Computed values

ScCaO$_{2}$ (I4$_{1}$/amd) by r2SCAN meta-GGA → theoretical density 3.99 g/cc, E$_{compound}$ − E$_{competing}$ phases 132 meV/atom, cohesive energy E$_{c}$ 6.05 eV atom⁻¹, DOS at the Fermi level 0.35 per eV per atom
SbNS$_{2}$F$_{6}$ (C2/m) by r²SCAN+D4 → theoretical density 3.18 g/cc
glaserite-type thallium molybdate by r2SCAN meta-GGA → theoretical density 6.83 g/cc, E$_{compound}$ − E$_{competing}$ phases 9 meV/atom, cohesive energy E$_{c}$ 4.69 eV atom⁻¹
cesium calcium chloride (I4/mcm) by r²SCAN+rVV10 → theoretical density 3.00 g/cc, cohesive energy E$_{c}$ 4.08 eV atom⁻¹; vs experiment: CsCaCl3 (Pm-3m): density = 2.9 g/cm³
Cu$_{2}$LuSi$_{2}$ (I4/mmm) by r2SCAN meta-GGA → theoretical density 7.92 g/cc, E$_{compound}$ − E$_{competing}$ phases -77 meV/atom, cohesive energy E$_{c}$ 4.86 eV atom⁻¹, DOS at the Fermi level 0.19 per eV per atom
Heusler GaNbNi$_{2}$ (Fm$\bar{3}$m) by r2SCAN meta-GGA → theoretical density 8.90 g/cc, cohesive energy E$_{c}$ 5.00 eV atom⁻¹, DOS at the Fermi level 0.522 per eV per atom
NbGaOCl$_{5}$ (P$\bar{1}$) by r2SCAN meta-GGA → theoretical density 2.51 g/cc, E$_{compound}$ − E$_{competing}$ phases 37 meV/atom, cohesive energy E$_{c}$ 3.99 eV atom⁻¹
BeMo$_{2}$Nb (P4$_{2}$/mmc) by r²SCAN+rVV10 → theoretical density 8.37 g/cc, E$_{compound}$ − E$_{competing}$ phases 261 meV/atom, cohesive energy E$_{c}$ 5.60 eV atom⁻¹, DOS at the Fermi level 0.98 per eV per atom
BaHgO2 (R-3m) by r²SCAN+rVV10 → theoretical density 6.57 g/cc, E$_{compound}$ − E$_{competing}$ phases -83 meV/atom, cohesive energy E$_{c}$ 3.96 eV atom⁻¹
HfHg$_{2}$F$_{6}$ (R3m) by r2SCAN meta-GGA → theoretical density 5.98 g/cc, E$_{compound}$ − E$_{competing}$ phases 139 meV/atom, cohesive energy E$_{c}$ 4.12 eV atom⁻¹
Y2ScZrSb2 (P-4m2) by r2SCAN meta-GGA → theoretical density 6.02 g/cc, E$_{compound}$ − E$_{competing}$ phases 7 meV/atom, cohesive energy E$_{c}$ 4.82 eV atom⁻¹, DOS at the Fermi level 0.57 per eV per atom
Zr$_{2}$Se$_{3}$ (R$\bar{3}$m) by r²SCAN+D4 → theoretical density 5.85 g/cc, E$_{compound}$ − E$_{competing}$ phases 135 meV/atom, DOS at the Fermi level 0.31 per eV per atom
Al$_{3}$Ca$_{4}$NaO$_{9}$ (R$\bar{3}$) by r2SCAN meta-GGA → theoretical density 2.96 g/cc, E$_{compound}$ − E$_{competing}$ phases 121 meV/atom, cohesive energy E$_{c}$ 5.74 eV atom⁻¹
S2I2 (Aea2) by r2SCAN meta-GGA → theoretical density 3.18 g/cc, cohesive energy E$_{c}$ 2.01 eV atom⁻¹
AgS (Cmcm) by DFT (PBE) → theoretical density 5.16 g/cc, E$_{compound}$ − E$_{competing}$ phases 31 meV/atom, cohesive energy E$_{c}$ 2.81 eV atom⁻¹, DOS at the Fermi level 0.34 per eV per atom
BaPdAl (P213) by DFT (PBEsol) → theoretical density 5.60 g/cc, DOS at the Fermi level 0.76 per eV per atom